DFT results

Within HSE06, Al3RhO6 (R3, rhombohedral) is found to have a calculated least direct gap of 4.47 eV and a calculated band gap with spin-orbit coupling of 4.41 eV.
Within r2SCAN+rVV10, Hg4PoTe3 (P3121, trigonal) is found to have a calculated least direct gap of 0.77 eV.